Calculated properties

LiNiVO4 (P4122) by r2SCAN+rVV10 => atomic volume 10 A^3/atom
Lu3Hf2N5 (R-3m) by r2SCAN => atomic volume 12 A^3/atom
BiNb2S4 (R-3m) by r2SCAN+rVV10 => atomic volume 21 A^3/atom
AgIn23Sb8S48 (Pm) by HSEsol => atomic volume 23 A^3/atom